[PET-OMat-S (machine-learned potential)] monoclinic Sn3Ge2Si7 (space group Cm): elastic-constant Debye temperature T_D = 351.6 K
[rVV10] Ir2PtPd (space group P4/mmm): elastic-constant Debye temperature T_D = 332.1 K
[GGA-PBEsol] orthorhombic PdGe2 (space group Cmce): elastic-constant Debye temperature T_D = 270.9 K
[GGA-PBEsol] hexagonal MnMoP2 (space group P63/mmc): elastic-constant Debye temperature T_D = 618.5 K
[GGA-PBEsol] monoclinic Al2Si2O7 (space group P21/c): elastic-constant Debye temperature T_D = 754.9 K
[GGA-PBEsol] Rb2PdS2 (space group Cmc21): elastic-constant Debye temperature T_D = 188.5 K
[GGA-PBEsol] K2ZnSnSe4 (space group I-42m): elastic-constant Debye temperature T_D = 197.6 K
[PET-OMat-S (machine-learned potential)] monoclinic In3S4 (space group C2/m): elastic-constant Debye temperature T_D = 247.4 K
[LDA] trigonal SiGe (space group P3m1): elastic-constant Debye temperature T_D = 468.7 K
[PET-MAD-S 1.6 (machine-learned potential)] orthorhombic InGa3PSb3 (space group Amm2): elastic-constant Debye temperature T_D = 253.8 K
[EAM (force field)] Pt7Ni (space group I4/mmm) (remark: not the ground state): elastic-constant Debye temperature T_D = 262.3 K
[WC] hexagonal LaPt (space group P63/mmc): elastic-constant Debye temperature T_D = 171.8 K
[r²SCAN] trigonal ScInPbBr6 (space group P312): elastic-constant Debye temperature T_D = 104.0 K
[vdW-DF3-opt2] Bi3O4Br (space group P4/mmm): elastic-constant Debye temperature T_D = 249.6 K
[r²SCAN] monoclinic Ni4Pd3In3 (space group P2/m): elastic-constant Debye temperature T_D = 250.2 K
[r²SCAN] trigonal ScZrTaO6 (space group P-31c): elastic-constant Debye temperature T_D = 551.2 K
[GGA-PBEsol] tetragonal WRu2Ga (space group P4/mmm): elastic-constant Debye temperature T_D = 403.0 K
[r²SCAN] orthorhombic BaIr2Ga5 (space group Immm), at the lattice parameters of BaNi2Ga5: elastic-constant Debye temperature T_D = 261.5 K
[r²SCAN] MgAlAsSe (space group R3m): elastic-constant Debye temperature T_D = 326.0 K
[GGA-PBEsol] tetragonal Ni3Sn (space group I4/mmm): elastic-constant Debye temperature T_D = 384.4 K
[GGA-PBEsol] orthorhombic MnAuNiAl (space group Pmmm) (remark: not the ground state): elastic-constant Debye temperature T_D = 341.6 K
[r²SCAN] monoclinic Rb2ScSbSe4 (space group P2/m): elastic-constant Debye temperature T_D = 246.5 K
[GGA-PBEsol] monoclinic ZrSc5Ru8In2 (space group P2/m): elastic-constant Debye temperature T_D = 379.4 K
[HSE06] monoclinic Ta2Mo5 (space group C2/m): elastic-constant Debye temperature T_D = 408.5 K